DFT results

[r2SCAN] Zr (Fm-3m), (331) surface: work function = 3.50 eV [measured: Zr (P63/mmc): work function 4 eV (polycrystal, preferred literature value)]
[PBEsol] CsCl-type RhBe(310): work function = 4.59 eV
[r2SCAN] MnFe₂Co₃(111) (P4/mmm): work function = 4.37 eV
[r2SCAN] Cs₄Pt₃Hg₁₀(001) (I4/mmm): work function = 2.42 eV